formula, system, functional, remark, surface stress along the 2.96 Å cell edge (tensile positive) [N/m], surface stress τ transverse to the 2.96 Å unit-cell edge (τ > 0 tensile) [N/m], abs. shear surface stress (along the 2.96 Å cell axis) [N/m]
7-cation-layer free-standing (110) slab of NaCl-type MgO (Fm-3m), bare, r2SCAN+rVV10, not checked against measurements, -4.76, 6.92, 0.00